First-principles data

1. lone Zn atom on free-standing trigonal-prismatic (1H) monolayer MoS₂ with two O replacing the stacked S pair of one column, at the transition state for passing through: r²SCAN+rVV10 sheet deformation energy 6.62 eV
2. α-cristobalite SiO₂(101) with 4.9 Q3 silanols (single Si-OH) per nm², reaction O-Ti(C5Me5)(OMe)2* + O3 → O-Ti(OMe)2(C5Me5O3)* (oxidant's insertion; following O-H* + Ti(C5Me5)(OMe)3 → O-Ti(C5Me5)(OMe)2* + MeOH; the grafted Ti is bonded to one O of the surface), 1.63 nm² cell: HSE06-D3(BJ)//r²SCAN+rVV10 (remark: not checked against measurements; its electronic state is in doubt; one determinant describes ozone poorly) energy barrier from a local minimum to a saddle point, largest along the path 0.42 eV
3. water attack on the Si-O bond of Si(CH₂NH₂)(OH)₂-OSiH₃ that cleaves it with H₃PO₄ assistance, in aqueous solution (cluster model of a low-k dielectric or silane monolayer), 3 further explicit waters, etchant at 1 mol/L, associative path: ωB97M-V/SMD//B3LYP-D4 (remark: this method missed its lab check) product-complex free energy at 25 °C, referenced to the free reactants -11.7 kJ/mol
4. reaction of [Ge(OH)₆]²⁻ with C₃H₆O₃ in water to give [Ge(C₃H₄O₃)(OH)₄]²⁻ plus 2 H₂O, ligand, in any protonation state: L-lactate: ωB97M-V/SMD//B3LYP-D4 with 12 explicit outer waters (remark: not checked against measurements, and ωB97M-V/SMD's mean absolute error on binding constants is 2.5 log units) decimal logarithm of the equilibrium constant K at 25 °C 12.0, Δ_rG⦵(25 °C) -68.3 kJ/mol
5. Si-O bond-breaking step in wet etching of Ti silicate by aqueous HF (cluster model SiF₃-OTi(OH)₃), 3 further explicit waters, etchant at 1 mol/L, associative path: ωB97M-V/SMD//B3LYP-D4 (remark: this method missed its lab check; in ωB97M-V/SMD it lies below a neighboring minimum, so is no barrier from that side; includes the metal's uptake of water; the metal may hold too few waters; forms with a further bridge, which can be much lower, were left out) Gibbs free energy change at 25 °C from the separated reactants to transition state 4 (H-transfer step) -12.9 kJ/mol
6. amorphous InGaO_x (In/Ga = 3/1), O atom (bonded to 3 In at 2.07 to 2.15 Å), defect-free, quenched sample 6: HSE06 on r²SCAN geometries (remark: such values missed their lab check; a learned potential made the glass) ¹⁷O quadrupole coupling constant (C_Q) 4.92 MHz
7. cubic Y₂O₃ (Ia-3), Y-site Cu, on the Y site with 6 O neighbours at a mean 2.28 Å, net spin 2 μB at charge 0 and 1 μB at charge -1, in a metastable form at charge -1: DD-r²SCAN (remark: the host also self-traps holes; such values missed their lab check) vertical emission energy for radiative hole capture at charge state -1 0.96 eV, E_abs for hole photoemission to the valence band from q = 0 (vertical) 3.49 eV
8. N-decorated V_O near the interface between amorphous HfO₂ and monolayer WS₂, 1.1 Å into the amorphous HfO2 from interface 1: TASK (remark: one site in one model; one charge is only metastable; the defect moves or rebonds away from this site; the same calculation in HSE06 missed its lab check) +3/+1 transition energy above the valence-band top of single-layer WS₂ -0.12 eV, +2/+1 transition energy above the valence-band top of single-layer WS₂ -0.31 eV
9. interstitial O near the interface of amorphous ZrO2 on amorphous Al2O3, 4.9 Å into the amorphous Al2O3 from interface 1, bonded to 2 Al + 1 O at charge +2, bonded to 4 Al at charge -2: HSE06 (remark: one site in one model; this method missed its lab check) isotropic 17O hyperfine splitting constant of the atom bearing the most spin density, in the -1 charge state -82.5 MHz
10. gas-phase protolysis Pt(CH3)3Cp + HI → Pt(CH3)3I + CpH: PW6B95-D3(BJ)//ωB97X-D3(BJ) (remark: the same calculation in ωB97M-V missed its lab check on transition metals' reaction enthalpies) enthalpy of reaction at 298 K 9.3 kJ/mol
11. Si-N cleavage reaction in the SiN_x wet etch by aqueous HF (model cluster SiF₃-NHSiH₃), no further explicit waters, etchant at 1 mol/L, associative path: LC-ωPBE-D3(BJ)/SMD//B3LYP-D4 (remark: this method missed its lab check) Gibbs free energy of the reactant complex relative to the separated reactants at 25 °C 22.8 kJ/mol, Gibbs free energy of the first transition state (Si-F bond formation and H transfer) relative to the separated reactants at 25 °C 80.5 kJ/mol, G_rel of the intermediate (adduct, 25 °C, separated reactants as reference) -52.0 kJ/mol, product-complex free energy at 25 °C, referenced to the free reactants -8.9 kJ/mol
12. amorphous Hf₀.₅Zr₀.₅O₂/amorphous SiO₂ heterostructure, O atom (bonded to 1 H at 0.96 Å, 1 Si at 1.68 Å and 1 Hf at 2.24 Å; bonded to the added H; 1.6 Å into the amorphous SiO2 from the interface) at interstitial H (charge +1; 2.0 Å into the amorphous SiO2 from the interface) in a stack: PBEsol ΔSCF on HSE06 geometries (remark: atoms' shifts narrowly missed their lab check; one small model of the interface; not converged with the cell's size) O 1s BE shift vs. the same atom without the defect 3.39 eV, O 1s binding-energy shift excluding final-state screening, vs. the same atom with no defect 2.55 eV
13. Co (P6₃/mmc), [0001]-oriented step edge on the (10-10) face, unreconstructed, terrace ending in a close pair of planes, one layer high, from the vicinal (6-1-50) surface with terraces 13.5 Å wide, second lowest-energy edge termination in PBEsol, whose least coordinated atom is Co with 5 neighbours, for the Co atom with 11 neighbours within 2.92 Å: GGA-PBEsol outward displacement from the bulk position normal to the vicinal surface 0.06 Å, average change from bulk in the lengths of bonds to neighboring atoms 0.1 %, centroid of the occupied d-projected DOS with respect to E_F -2.19 eV, site-resolved magnetic moment 1.65 μB
14. reaction chd* → cyclo[CH2CHCHCHCHCH]* + H* on Ru(0001) precovered with 2.5 acac per nm², 1.59 nm² cell, acac: acetylacetonate, chd: 1,3-cyclohexadiene: RPBE//rev-vdW-DF2 (remark: any barrier to entering the layer is left out) saddle-point energy with respect to the gaseous reactant 0.68 eV
15. gaseous La(SH), name: (sulfanyl)lanthanum: ωB97M-V//ωB97X-D3(BJ) (remark: spin-contaminated; not a one-electron transition, so may not be a spectrum's first strong band) La 5d weight in the hole orbital created by vertical ionization 20 %
16. the aqueous cleavage of the Si-N bond of Si(NH2)(OH)2-N(SiH3)2 (a cluster model of silicon nitride) by HF2⁻ with NH4⁺, 3 further explicit waters, etchant at 1 mol/L, its parts already together, associative path: ωB97M-V/SMD//B3LYP-D4 (remark: this method missed its lab check; probably overstates the barrier, as another protonated group would leave first; ωB97M-V's Si-N barriers are far below those from measured etch rates) ΔG‡ at 25 °C (maximum rise in G from the reactants or any prior minimum) 33.9 kJ/mol, base-10 logarithm of the per-bond Eyring rate in s⁻¹ at 25 °C and a pre-associated etchant concentration of 1 mol L⁻¹ 6.9
17. Os (P6₃/mmc), isolated 0.65 nm thick (0001) slab, 3 atomic layers, with 7.7 H atoms/nm² adsorbed in an ordered layer on the top face: r²SCAN separation of atomic planes 1 and 2 from the top after relaxation 2.106 Å, separation of atomic planes 2 and 3 from the top after relaxation 2.076 Å
18. (0001)-oriented β-Si₃N₄ with 6.0 NH₂ and 6.0 NH surface species per nm², band of the less bonded N-H stretch of hydrogen-bonded NH2 bonded to Hf and Si (one mode per cell) at the reacting site after the step N-H* + HfCl4 → N-HfCl3* + HCl, 1.5 nm² cell: GGA-PBEsol (remark: the product may have lower forms) mean length of the bonds involved in the stretch 1.029 Å
19. T-phase (P4mm) PbZr₀.₅Ti₀.₅O₃ (001) layer between two grounded Ni (001) contacts, 16 cation planes thick, ending in (Zr,Ti)O2 below and PbO above, ordered alloy, fcc Ni strained to fit the film, single domain, polarized toward the top interface, planes counted from the interface that the polarization points away from: r²SCAN+rVV10 (remark: not checked against measurements) average cation charge from Bader analysis in cation layer 13 2.46 e, average cation charge from Bader analysis in cation layer 14 1.40 e, average cation charge from Bader analysis in cation layer 15 2.45 e, average cation charge from Bader analysis in cation layer 16 0.90 e
20. hydroxylated alpha-phase Al₂O₃ (0001) with 15.3 × 10¹⁴ bridging OH groups per cm², C atom (bonded to H, 2 C and La; one of 15 alike) of intact adsorbed LaCp3, coverage 0.73 per nm²: PBEsol ΔSCF on r²SCAN+rVV10 geometries (remark: its lab check passed, but had no case like this; less sure, as electrons probably drifted into a level that the hole pulls down) binding energy E_b of the carbon 1s level with respect to the vacuum level of the surface without adsorbates (calibrated to one measured line) 288.30 eV
21. iodine transfer from adsorbed SiBr₂I₂ to the Si-terminated TiSi(210) surface (b < c < a setting) to form adsorbed SiBr₂I: rev-vdW-DF2 (remark: not checked against measurements; an adsorbate has partly split) reaction energy with each species adsorbed separately -0.87 eV
22. otherwise clean Si(001)-2×1, with its top layer of Ge, reaction BCl* → B* + Cl* (decomposition of an adsorbed fragment; the group's Cl moves to a surface Ge atom that is two bonds from its site) bridging the two atoms of one dimer (Ge and Ge), 2.36 nm² cell: HSE06-D3(BJ)//r²SCAN+rVV10 (remark: not checked against measurements; a state with two lone dangling bonds may have a lower, spin-polarized form; the reference surface isn't in its lowest form) ΔE_rxn 0.98 eV
23. W on an Al site at the Σ7 (321)[-111] symmetric tilt grain boundary of CsCl-structured RuAl, substituting on the most compressed Al site, one solute atom per 1.00 nm²: r²SCAN (remark: not checked against measurements) E_seg vs. substitutional solute in bulk RuAl (E_seg < 0: segregation favored) 0.43 eV
24. surface decomposition of Rh(PF₃)* to Rh* + PF₃* over Rh(100): harmonic transition-state theory on RPBE//rev-vdW-DF2 (remark: the saddle is mainly another motion than the bond's breaking) log10 of the site-normalized backward rate constant in s⁻¹ at unit coverages, 300 °C 9.2
25. rutile SnO₂, Sn-site Ga next to O-site N, charge -1, spin 1/2, about C2v symmetry, nucleus: O with 2 Sn at 2.03 to 2.04 Å and 1 Ga at 2.04 Å, 2.85 Å from the atom with the most spin, mean of 4 alike: HSE06 ¹⁷O HFC principal value A_ii (lowest in magnitude) 0.36 MHz, ¹⁷O A-tensor eigenvalue of intermediate magnitude 0.53 MHz, ¹⁷O A-tensor eigenvalue of largest magnitude -5.00 MHz, core-polarization contribution to the ¹⁷O isotropic hyperfine coupling constant 1.16 MHz
26. monoclinic (P21/c) HfO2 with Ba on 6.25% of the cation sites and Ta on 12.5% of the cation sites, stress-free, one quasi-random Hf26Ta4Ba2O64 cell: r²SCAN+rVV10 mean atomic charge of Ta from Bader analysis 3.02 e, mean atomic charge of Hf from Bader analysis 2.72 e, mean atomic charge of Ba from Bader analysis 1.55 e, mean atomic charge of O from Bader analysis -1.34 e
27. diamond-cubic Ge (Fd-3m), Ni on Ge's site, in its lowest form at each charge: DD-r²SCAN (remark: the spin is unsure) minimum principal component of the elastic dipole tensor, charge state -1, Fermi level at the valence band maximum (positive for expansion) -9.2 eV, elastic dipole P_mid (intermediate eigenvalue, positive for outward expansion of the crystal), charge -1, E_F = VBM -4.3 eV, most positive principal value of the elastic dipole tensor for charge state -1, Fermi level pinned at the VBM (positive for an expansive defect) 2.9 eV
28. amorphous InGaO_x (In/Ga = 1/5), O atom (bonded to 1 In and 2 Ga; 1.81 Å from the defect) at an O vacancy holding two H (charge +2; as one H on metal and a hydroxyl; the missing O was bonded to 1 In and 2 Ga; nearest metals Ga at 1.8 Å, Ga at 1.9 Å, In at 2.3 Å, Ga at 3.1 Å and Ga at 3.3 Å): r²SCAN (remark: not checked against measurements; a learned potential made the glass; without the cell's charged background, about 0.2 eV higher per unit of positive charge; with the core hole its sign may differ) initial-state ΔBE(O 1s) vs. the O mean in the defect-free film 0.47 eV, ΔE_B(O 1s, initial state) with respect to the same site in the defect-free cell 0.16 eV
29. Cu_3 on unpassivated Si(100) p(2×2) (buckled-dimer reconstruction), lowest form found, unreacted with the surface: rev-vdW-DF2 (remark: the same calculation in r2SCAN+rVV10 missed its lab check; may include a change of the surface itself; an atom lies within the surface; includes the cost of raising sunken adatoms to the surface; the intact adatom is only metastable) E_b/n relative to isolated adatoms (positive = attractive) 0.17 eV, energy to remove one atom from the cluster as an isolated adatom 0.40 eV
30. 3C-GaP, Ga-site Cd, with the pure elements as reservoirs: r²SCAN with HSE06 band edges (remark: not checked against measurements) formation energy (E_F = E_g/2) 1.04 eV, favoured charge state with the Fermi energy at the middle of the band gap -1 e
31. the reaction HCOOH* → CHOH* + O* on Ir(211) precovered with 1.6 (Cp) per nm², 1.82 nm² cell: harmonic transition-state theory on RPBE//rev-vdW-DF2 log10 of the rate constant of the forward reaction in s⁻¹ at 200 °C 5.6, log10 of the rate constant of the forward reaction in s⁻¹ at 300 °C 6.8, log10 of the rate constant of the forward reaction in s⁻¹ at 400 °C 7.6, log10 of the site-normalized backward rate constant in s⁻¹ at unit coverages, 300 °C 1.9
32. wurtzite AlN (P6₃mc), N-site P, net spin 0 μB at charge +4 and 1 μB at charge +3: HISS (remark: it has rearranged away from the named sites; the same atoms are lower as another defect; an unsure charge correction) ΔQ in the one-dimensional configuration coordinate diagram (+4/+3) 5.15 amu^½ Å, maximum ionic displacement between the +4 and +3 charge states 0.73 Å